Calculated properties

SnGeSe2 (R3m) was studied in PBE, where its formation energy from the elements equals -0.32 eV/atom. Within PBE, ScGaO3 (R3c) is found to have a formation energy from the elements of -2.63 eV/atom.